Simulation summary

| Formula | Method | Result |
|---|---|---|
| [1-210] symmetric tilt grain boundary with (20-21) boundary plane in hcp Hf | r²SCAN | distance from the centre of the largest interstitial void to the nearest atomic nucleus 2.22 Å |
| [1-210] symmetric tilt grain boundary with (30-32) boundary plane in hcp Ru | r²SCAN | distance from the centre of the largest interstitial void to the nearest atomic nucleus 2.12 Å |
| 42° (0 0 -1)/(0 2 -3) asymmetric grain boundary in FeB-type TiSi | r²SCAN | largest interstitial site radius, center to nearest nucleus 2.13 Å |
| the Σ3 (774)/(558)[1-10] asymmetric tilt grain boundary in bcc Mo | r²SCAN | distance from the centre of the largest interstitial void to the nearest atomic nucleus 2.13 Å |